Computed values

formula  symmetry  method  result
Ir2Pt2Be5  I4/mmm, No. 139  r2SCAN+rVV10  E_f -0.70 eV/atom
Be(N3)Br  P2/c  DFT (r2SCAN)  ion-clamped dielectric constant 3.08